First-principles data

Calculations on Se incorporated on the B sublattice (Se_{B}) (site 1 of 4) in Fe₅NiB₆ (space group Amm2) (1 out of 18) with N12 (remark: doubtful: it includes the strain energy of another functional's geometry) yield a substitution energy of 3.32 eV. Calculations on Sr₂ScBiO₆(112̄0) surface (space group R3̄) (slab thickness = 11.6 Å) with HSEsol yield a theoretical band gap Eg of 2.86 eV. With DFT (PBEsol), we obtain for O incorporated on the Cl sublattice (O_{Cl}) in Cs₂SnCl₄Br₂ (space group I4/mmm) (1 out of 16) a M_tot per cell of 1 μB and a maximum local spin moment of 0.582 μB. Calculations on LaIrNi₂(112̄0) surface (space group R3m) (slab thickness = 6.3 Å) with PET-OMat-S (machine-learned potential) yield a surface energy of 1.50 J/m^2. With DFT (PBEsol), we obtain for Sn₂SbSe₄(100) surface (space group Fdd2) (slab thickness = 3.5 Å) a density of states within about 0.2 eV of the Fermi energy of 0.309 states/eV per atom. Experiment gives MgPdSb (F-43m) a = 6.283 Å (filled zincblende type). With r2SCAN meta-GGA, we obtain for half-Heusler MgPdSb a cell length a of 6.295 Å, a theoretical density of 6.724 g/cc, an average nearest-neighbor distance ⟨dNN⟩ of 2.726 Å and a minimum atomic pair distance r_min of 2.726 Å. Calculations on TiV3O6 (space group R3m) with r2SCAN meta-GGA yield a cell length a of 6.062 Å and a length of lattice vector c of 18.06 Å. Calculations on a neutral Si monovacancy (V_{Si}) in Zr₆FeSi₂ (space group P31m) (pure-element reservoirs, 27-atom supercell) with DFT (PBEsol) yield a defect formation energy of 3.68 eV. With r2SCAN meta-GGA, we obtain for the (10-10) surface of Nb6CN2 (space group P-31m) (13.8 Å film) a density of states within about 0.2 eV of the Fermi energy of 0.573 states/eV per atom. With r2SCAN+rVV10, we obtain for GeS (space group Amm2) a cell length a of 3.580 Å, a lattice parameter b of 8.842 Å and a length of lattice vector c of 8.095 Å. With DFT (PBEsol), we obtain for a slab cut parallel to the (100) plane of Pt₄Ni₄Ga (thickness ≈ 8 Å, indices referred to the ordered cell, Fe substituted for the outermost Ni) an electron work function of 4.64 eV. With r2SCAN meta-GGA, we obtain for a slab cut parallel to the (100) plane of Ca₂AlF₈ (thickness ≈ 13 Å, indices referred to the ordered cell) an electron work function of 7.83 eV. Calculations on Pt₄Pd₅Ge₄ (space group I4/m) with r2SCAN meta-GGA yield a formation enthalpy of -0.42 eV atom⁻¹. Calculations on Fe₂NiAs (space group I4/mmm) with r2SCAN meta-GGA yield an average volume per atom of 12.2 Å^3/atom. Calculations on Ga incorporated on the Ir sublattice (Ga_{Ir}) in Ca₄IrO₆ (space group R3̄c) (1 out of 4) with r2SCAN meta-GGA yield a substitution energy of -2.71 eV. Calculations on Hf₄BiAsP₂(112̄0) surface (space group P6̄m2) (slab thickness = 5.6 Å) with HSE06 hybrid DFT yield an electron work function of 4.03 eV. Calculations on Zr₂Ge (space group P31m) with r2SCAN meta-GGA yield a density of states within about 0.4 eV of the Fermi energy of 0.673 states/eV per atom. With HSE06 hybrid DFT, we obtain for La₅PAs₄(100) surface (space group Immm) (slab thickness = 8.6 Å) a VBM depth below vacuum of 3.56 eV. With r2SCAN+SOC, we obtain for a free-standing 2D crystal of TaWS₂Se₂ (space group Cm) (1L) (remark: doubtful: it includes the strain energy of another functional's geometry) a formation enthalpy of -0.88 eV atom⁻¹. Calculations on a neutral Sn monovacancy (V_{Sn}) in Y₃PtGa₃Sn₂ (space group P31m) (pure-element reservoirs, 27-atom supercell) with r2SCAN+SOC (remark: doubtful: it includes the strain energy of another functional's geometry) yield a defect formation energy of 1.21 eV. With DFT (PBEsol), we obtain for a neutral Ti monovacancy (V_{Ti}) (site 4 of 5) in Ti₁₂InSn₃ (space group Pmmm) (32-atom host supercell) a density of states within about 0.4 eV of the Fermi energy of 1.461 states/eV per atom. With r2SCAN meta-GGA, we obtain for a neutral Mo monovacancy (V_{Mo}) in Sc₂MoO₆ (space group P4₂/mnm) (36-atom host supercell) an average outward relaxation of the first-neighbor shell around the defect of -0.180 Å and a largest displacement of a host atom of 2.132 Å. With r2SCAN+rVV10, we obtain for Ta2Nb3Fe (space group Cm) (remark: doubtful: it includes the strain energy of another functional's geometry) a mixing energy relative to Ta₅Fe and Nb₅Fe in the C2/m structure of 16.59 meV per atom. Calculations on As incorporated on the Ge sublattice (As_{Ge}) in TaNbGe (space group Pnma) (1 out of 8) with r2SCAN meta-GGA yield a substitution energy of -0.20 eV. With r2SCAN meta-GGA, we obtain for AuAg₄Sn(010) surface (space group Amm2) (slab thickness = 9.2 Å) an average nearest-neighbor distance ⟨dNN⟩ of 2.802 Å, an extent of the slab's atomic coordinates along the surface normal of 8.016 Å and a minimum atomic pair distance r_min of 2.737 Å. With r2SCAN meta-GGA, we obtain for LaPtSiGe (space group Amm2) an average nearest-neighbor distance around Si (CN = 3) of 2.481 Å. With r2SCAN meta-GGA, we obtain for a neutral Al-on-Pt antisite in Co2PtNiAl4 (space group R-3m) (32-atom cell) an average outward relaxation of the first-neighbor shell around the defect of -0.003 Å and a largest displacement of a host atom of 0.048 Å. With r2SCAN meta-GGA, we obtain for In₆AlP₆As (space group R3m) a cell length a of 4.152 Å and a length of lattice vector c of 71.30 Å. Calculations on a neutral In monovacancy (V_{In}) (site 2 of 2) in MnIn₂HfO₆ (space group R3) (40-atom host supercell) with PBEsol0 (remark: doubtful) yield a theoretical width of the largest electronic gap close to EF of 2.636 eV. With r2SCAN meta-GGA, we obtain for a neutral Co monovacancy (V_{Co}) in ZrNbCo₄ (space group F4̄3m) (24-atom host supercell) a density of states within about 0.4 eV of the Fermi energy of 1.146 states/eV per atom, a spin polarization near the Fermi level of -3.59 %, a M_tot per cell of 18.68 μB and a maximum local spin moment of 1.621 μB. With r2SCAN meta-GGA, we obtain for the (100) surface of V5W2Cr (space group I4/mmm) (4.2 Å film) a surface energy of 3.01 J/m^2. With r2SCAN-L, we obtain for Y₅Si₃ (space group P6₃/mcm) a density of states within about 0.4 eV of the Fermi energy of 0.602 states/eV per atom.